Simulation summary

[r²SCAN+rVV10] AlGaSb2 [P-4m2], Y dopant on an Al site (YAl), chemically ordered alloy: shortest Y–Sb bond length, q = 0 = 2.89 angstrom, displacement of Y from the lattice site in charge state 0 = 0.08 angstrom